{"formula": "Ba2LaCu3O7", "sg": "P4mm", "xc": "r2SCAN", "cell length a [Å]": 3.950, "c-axis lattice parameter [Å]": 11.46}
{"formula": "Hf4FeCu3", "sg": "Pmmm", "case": "Pd substituting for Cu (next to 4 Cu, 2 Fe and 8 Hf), 1 in 12", "xc": "r2SCAN", "remark": "doubtful: the cells may differ in a second way, such as a distortion that only some of them made, so their differences needn't come from the stated change", "cell length a [Å]": 3.122, "b-axis lattice constant [Å]": 4.528, "c-axis lattice parameter [Å]": 9.291, "average bond length at the dopant site (14 nearest neighbors) [Å]": 2.993}
{"formula": "cubic barium metastannate", "sg": "Pm-3m", "case": "Ca_Sn, 1 of 8 replaced", "xc": "r2SCAN", "cell length a [Å]": 4.177, "average bond length at the dopant site (6 nearest neighbors) [Å]": 2.220, "relative variation of the volume per atom [%]": 3.342}
{"formula": "ordered Ga0.375Al0.625As", "sg": "Cm", "case": "Pb_Al (site 3 of 4), 1 of 20 replaced", "xc": "r2SCAN", "cell length a [Å]": 13.95, "b-axis lattice constant [Å]": 8.064, "c-axis lattice parameter [Å]": 6.985, "average bond length at the dopant site (4 nearest neighbors) [Å]": 2.745, "relative variation of the volume per atom [%]": 1.372}
{"formula": "rutile vanadium(IV) oxide", "case": "Se_O, 12.5% Se-doped", "xc": "r2SCAN", "cell length a [Å]": 4.991, "c-axis lattice parameter [Å]": 2.902, "average bond length at the dopant site (3 nearest neighbors) [Å]": 2.429, "relative variation of the volume per atom [%]": 21.54}
{"formula": "Hf2S5Se3Sn2", "sg": "P3m1", "case": "In_Sn (next to 3 S and 3 Se), 1 of 6 replaced", "xc": "r2SCAN+D3(BJ)", "cell length a [Å]": 3.684, "c-axis lattice parameter [Å]": 24.26, "average bond length at the dopant site (6 nearest neighbors) [Å]": 2.678, "relative variation of the volume per atom [%]": -0.080}
{"formula": "intermetallic MgZrPdAg", "sg": "F-43m", "xc": "r2SCAN", "cell length a [Å]": 6.619}
{"formula": "scandium nickel boride (Sc2Ni6B)", "sg": "Fm-3m", "case": "Al_B, 1 of 4 replaced", "xc": "r2SCAN", "cell length a [Å]": 7.601, "average bond length at the dopant site (6 nearest neighbors) [Å]": 2.271, "relative variation of the volume per atom [%]": 3.688}